Calculated properties

Q: What does HSE06 on r2SCAN geometries give for a Ga atom (with a share of the trapped electrons; neighbours O at 1.87, 1.91 and 1.93 Å; nearest metal Ga at 2.49 Å; 2.54 Å from the defect) at interstitial H (charge -1; as a hydroxyl; nearest metals Ga at 2.5 Å, Zn at 2.6 Å, Zn at 2.8 Å, Zn at 2.8 Å and Ga at 3.1 Å) in gallium zinc oxide (amorphous, 1 Ga per 1 Zn) (remark: such values missed their lab check; a learned potential made the glass; metals trap two of the electrons; includes a lasting rearrangement of the glass)?
A: The ⁷¹Ga C_Q is -20.0 MHz and the asymmetry parameter of the nuclear quadrupole interaction is 0.58.

Task: estimate the LAK on r2SCAN geometries result for a Ga atom (bonded to 5 O; to 4 O without the defect; 3.98 Å from the defect) at an O vacancy (charge +2; the missing O was bonded to 1 In and 2 Ga; nearest metals Ga at 1.7 Å, Ga at 1.8 Å, In at 2.1 Å, Ga at 2.9 Å and Ga at 3.2 Å) in amorphous In-Ga oxide (In:Ga = 1:1) (remark: such values missed their lab check; a learned potential made the glass; includes a lasting rearrangement of the glass; the sign means little, as η is near 1).
Answer: ⁷¹Ga C_Q 12.1 MHz

Task: estimate the r2SCAN meta-GGA result for a Ga atom (bonded to 4 O at 1.83 to 1.88 Å) (the lower in coupling of 2 such) in gallium zinc oxide (amorphous, 2 Ga per 1 Zn) (defect-free, quenched sample 8) (remark: such values missed their lab check; a learned potential made the glass).
Answer: ⁷¹Ga C_Q 9.6 MHz and asymmetry parameter of the nuclear quadrupole interaction 0.75

Q: What does r2SCAN meta-GGA give for a Ga atom (bonded to 4 O at 1.85 to 1.86 Å) in gallium zinc oxide (amorphous, 5 Ga per 1 Zn) (defect-free, quenched sample 7) (remark: such values missed their lab check; a learned potential made the glass)?
A: The ⁷¹Ga C_Q is -9.4 MHz and the asymmetry parameter of the nuclear quadrupole interaction is 0.69.

Q: What does LAK on r2SCAN geometries give for a Ga atom (bonded to 4 O; to 5 O without the defect; 2.56 Å from the defect) at an O vacancy (charge +2; the missing O was bonded to 3 Ga; nearest metals Ga at 2.2 Å, Ga at 2.6 Å, Ga at 2.9 Å, Ga at 3.1 Å and Ga at 3.1 Å) in indium gallium oxide (amorphous, 1 In per 5 Ga) (remark: such values missed their lab check; a learned potential made the glass)?
A: The ⁷¹Ga C_Q is -19.9 MHz.

Task: estimate the HSE06 on r2SCAN geometries result for a Ga atom (bonded to 5 O at 1.86 to 2.19 Å) in a-Ga₂O₃ (defect-free, quenched sample 6) (remark: such values missed their lab check; a learned potential made the glass).
Answer: ⁷¹Ga C_Q 9.4 MHz

Task: estimate the r2SCAN meta-GGA result for a Ga atom (with a share of the trapped electrons; neighbours O at 1.89, 1.93 and 1.93 Å; nearest metal Zn at 2.51 Å; 1.71 Å from the defect) at an O vacancy (charge 0; the missing O was bonded to 1 Ga and 3 Zn; nearest metals Zn at 1.6 Å, Ga at 1.7 Å, Zn at 2.3 Å, Zn at 2.5 Å and In at 3.2 Å) in amorphous phase of In-Ga-Zn-O with 3:2:1 cation stoichiometry (remark: such values missed their lab check; a learned potential made the glass).
Answer: ⁷¹Ga C_Q -15.0 MHz and asymmetry parameter of the nuclear quadrupole interaction 0.43

Task: estimate the r2SCAN meta-GGA result for a Ga atom (bonded to 5 O at 1.84 to 2.07 Å) in amorphous phase of In-Ga-Zn-O with 1:4:1 cation stoichiometry (defect-free, quenched sample 3) (remark: such values missed their lab check; a learned potential made the glass; the sign means little, as η is near 1).
Answer: ⁷¹Ga C_Q -9.7 MHz and asymmetry parameter of the nuclear quadrupole interaction 0.98

Q: What does HSE06 on r2SCAN geometries give for a Ga atom (bonded to 4 O; 2.57 Å from the defect) at interstitial H (charge +1; as a hydroxyl; nearest metals Ga at 2.5 Å, Ga at 2.6 Å, Ga at 2.6 Å, Zn at 2.7 Å and In at 2.8 Å) in amorphous In-Ga-Zn oxide (In:Ga:Zn = 2:3:1) (remark: such values missed their lab check; a learned potential made the glass; the sign means little, as η is near 1)?
A: The ⁷¹Ga C_Q is 17.9 MHz.

Task: estimate the r2SCAN meta-GGA result for a Ga atom (bonded to 4 O; 3.53 Å from the defect) at an O vacancy (charge +2; the missing O was bonded to 1 Ga and 3 Zn; nearest metals Zn at 2.5 Å, Zn at 2.7 Å, Zn at 2.8 Å, Zn at 2.9 Å and Ga at 3.0 Å) in amorphous Ga-Zn oxide (Ga:Zn = 1:2) (remark: such values missed their lab check; a learned potential made the glass; includes a lasting rearrangement of the glass; the sign means little, as η is near 1).
Answer: ⁷¹Ga C_Q 17.2 MHz and asymmetry parameter of the nuclear quadrupole interaction 0.96